Simulation summary

Q: What does HSE06 (relaxed in HSE06) give for H at an interstitial site in low-density amorphous InGaZnO₄, ρ = 5.24 g cm⁻³ (mean over sites, Fermi level at the conduction band minimum, against ½H2) (remark: a learned potential made the glass; not checked against measurements; some of its traps are shallow in r2SCAN, and may ionise in a larger cell)?
A: The formation energy (charge -1) is 0.17 eV.

Task: estimate the rev-vdW-DF2//r²SCAN+rVV10 result for the reaction N-InMe2* + NH3 + NH3 → N-InMe(NH2)* + CH4 + NH3 (co-reactant's ligand exchange; following N-H* + InMe3 → N-InMe2* + CH4; the grafted In is bonded to one N and two NH2 of the surface) on β-Si₃N₄(0001) terminated with 6.0 NH₂ and 6.0 NH groups per nm² (1.50 nm² cell) (remark: not checked against measurements).
Answer: co-adsorption energy of both molecules before reaction (negative if bound) -0.73 eV, reaction energy (from the separated reactants to the separated products) -0.54 eV, reaction energy (from the separated reactants to the separated products, at the best site found) -0.64 eV, reaction energy (from the separated reactants to the adsorbed products, before desorption) -1.16 eV and desorption energy of both gaseous products 0.62 eV

Task: estimate the DFT-r2SCAN result for the O-vacancy pair (O_F–Vac_F) in CaF₂ in Fm-3m (charge 0, atom: F with 4 Ca at 2.31 to 2.51 Å, 2.5 Å from the defect).
Answer: Bader charge of F (ground state) -0.85 e and change in the Bader charge of F (from the perfect crystal) 0.00 e

Q: What does r²SCAN+rVV10//rev-vdW-DF2 give for an adlayer of EtCp on Mo(110) (1.12 nm² cell) (remark: not checked against measurements)?
A: The mean formation energy per adsorbate (0.9 per nm², against CH4(g) and H2(g)) is 5.19 eV, the mean formation energy per adsorbate (1.8 per nm², against CH4(g) and H2(g)) is 5.26 eV, the mean formation energy per adsorbate (2.7 per nm², against CH4(g) and H2(g)) is 5.36 eV and the mean formation energy per adsorbate (3.6 per nm², against CH4(g) and H2(g)) is 5.69 eV.

Task: estimate the r²SCAN+rVV10 result for the reaction O-H* + Hf(MeCp)2Me(OMe) → O-Hf(MeCp)2(OMe)* + CH4 (first ligand exchange) on α-cristobalite SiO2(101) with 4.9 single silanols per nm² (1.63 nm² cell).
Answer: zero-point correction to the activation barrier (from the adsorbed state) -0.12 eV, zero-point correction to the transition-state energy (relative to the separated reactants) -0.12 eV, zero-point correction to the adsorption energy before reaction -0.01 eV and zero-point correction to the reaction energy (from the separated reactants to the separated products) -0.04 eV

Q: What does r²SCAN on r²SCAN+rVV10 geometries give for one Ne atom in amorphous Al2O3 (remark: not checked against measurements; a learned potential made the glass)?
A: The barrier to permeation (highest point of the easiest path through the glass, relative to the free gas, median over 5 cells) is 2.96 eV and the barrier to diffusion (highest point of the easiest path through the glass, relative to the lowest site, median over 5 cells) is 2.60 eV.

Task: estimate the PBEsol + Kubo-Greenwood result for O atoms randomly occupying interstitial sites in NiSi in Pnma (12.0 per 100 lattice sites, atoms at rest, averaged over directions) (remark: not checked against measurements; a cell changed shape, which a film might not allow; not fully relaxed).
Answer: residual resistivity 163 μΩ cm and residual resistivity per defect concentration 14 μΩ cm per % of sites

Q: What does r²SCAN ΔSCF on HSE06 geometries give for a C atom (bonded to 4 Si at 1.78 to 1.87 Å; 2.7 Å from the defect's centre; 1.6 Å into the 4H-SiC from the interface at the Si face (0001) of 4H-SiC) at interstitial H (charge -1; 0.6 Å into the amorphous SiO2 from the interface at the Si face (0001) of 4H-SiC) in a stack of SiO₂/4H-SiC (polar faces) (remark: atoms' shifts narrowly missed their lab check; one small model of the interface)?
A: The core-level C 1s binding-energy shift (relative to the same atom without the defect) is 0.06 eV.

Q: What does DFT-r2SCAN give for the vacancy-H pair (Vac_S–Hᵢ) in tungstenite (WS₂) in P6₃/mmc (2H polytype, at the measured lattice, charge +1, atom: S with 3 W at 2.39 to 2.41 Å, 4.0 Å from the defect)?
A: The Bader charge of S (ground state) is -0.64 e and the change in the Bader charge of S (from the perfect crystal) is 0.04 e.

Q: What does PBE0-D3(BJ)/SMD//B3LYP-D4 give for the aqueous cleavage of the Ge-Si bond of Ge(SiH3)F2-SiH3 (a cluster model of SiGe) by HF (3 further explicit waters, etchant at 1 mol/L, direct path with no adduct) (remark: this method missed its lab check; ωB97M-V's barriers for Ge and SiGe are far above those from measured etch rates)?
A: The Gibbs energy barrier at 25 °C (largest rise from the reactants or any minimum reached first) is 164.2 kJ/mol and the log10 of the Eyring rate per bond in s⁻¹ (25 °C, 1 mol/L of etchant) is -16.0.

Q: What does LAK on r²SCAN geometries give for an O atom (bonded to 1 In, 1 Ga and 2 Zn; 1.85 Å from the defect) at interstitial H (charge -1; as a hydroxyl; nearest metals Zn at 2.4 Å, Zn at 2.4 Å, Zn at 2.6 Å, Zn at 2.7 Å and In at 2.7 Å) in amorphous In-Ga-Zn-O (In:Ga:Zn = 1:3:6) (remark: such values missed their lab check; a learned potential made the glass; it may ionize in a larger cell; metals trap two of the electrons, and in HSE06 such forms are almost never as stable as charge +1)?
A: The quadrupole coupling C_Q of ¹⁷O is -2.52 MHz.

Task: estimate the r²SCAN on r²SCAN+rVV10 geometries result for W on the Ti site at the 180° ferroelectric domain wall on the (100) plane in tetragonal PbTiO₃ (with a and b clamped to SrTiO3, charge +2, defect at (0.5, 0.5, 0.5) of the non-polar parent's cell, one defect per 65 Å² of wall, wall moving held flat) (remark: not checked against measurements).
Answer: barrier for the same area of wall without the defect 0.331 eV

Q: What does PBEsol on r²SCAN geometries give for the mean line of the regular O atoms 3 to 5.5 Å from the metal in the amorphous HfO2 in a stack of amorphous HfO₂/amorphous SiO₂ stack sandwiched between TiN(001) electrodes with 1.7 additional oxygen atoms/nm² (remark: one small model of the interface)?
A: The standard deviation over atoms of the initial-state O 1s shift is 0.29 eV.

Task: estimate the rev-vdW-DF2 result for the elementary step HCN* → CN* + H* on Si-terminated MoSi₂(10-11) (hexagonal phase) (remark: not checked against measurements; the surface itself rearranges).
Answer: reaction energy (each species adsorbed separately) 0.34 eV

Q: What does r²SCAN+rVV10 with HSE06 band edges give for a Co substitutional on In in zinc-blende InP in F-43m (in the growth that favours it most, with chemical potentials relative to the elements of -0.38 eV for Co and 0 eV for In) (remark: not checked against measurements)?
A: The formation energy with Fermi level at valence band top (charge +2) is 2.23 eV, the formation energy with Fermi level at valence band top (charge 0) is 2.26 eV, the formation energy with Fermi level at valence band top (charge -1) is 2.45 eV, the formation energy with Fermi level at valence band top (charge -2) is 4.28 eV and the formation energy with Fermi level in mid gap is 1.74 eV.

Task: estimate the r²SCAN+rVV10 result for (Zn, Ti)-codoped w-GaN with Zn on 16.7% and Ti on 16.7% of cation sites ((0001) film at 0% biaxial strain, one quasi-random Ga32Zn8Ti8N48 cell, single domain) (remark: this method missed its lab check).
Answer: piezoelectric constant d33,f of a clamped film (along its normal) 3.03 pm/V